DFT results

At the PBEsol on HSE06 geometries level, the Vac_Al–Si_Al center in wurtzite AlN in P6₃mc (charge +1, spin 3/2, about C1 symmetry, nucleus: Al with 4 N at 1.86 to 1.92 Å, 4.6 Å from the atom with the most spin) (remark: the ground state is unsure; the isotropic part lacks core polarization) shows an isotropic ²⁷Al hyperfine coupling a of -7.77 MHz and an axial ²⁷Al hyperfine coupling b (A∥ = a + 2b) of 0.31 MHz.